Calculated properties

[r2SCAN+U] Ba3Ce2O6 (barium cerium oxide) (space group C2/m): mean Bader charge (Ba) = 1.52 e, mean Bader charge (Ce) = 1.96 e, mean Bader charge (O) = -1.41 e